First-principles data

Compound & Symmetry & Case & Theory & Remark & Highest zone-center phonon [cm⁻¹] \\
\hline
Cr$_{2}$Pt$_{3}$ & #139 & on the lattice of V2Pt3 & PET-OMat-S (machine-learned potential) & without LO-TO splitting & 256 \\
NbMoN$_{2}$ & #26 & - & SevenNet-0 (machine-learned potential) & without LO-TO splitting & 540 \\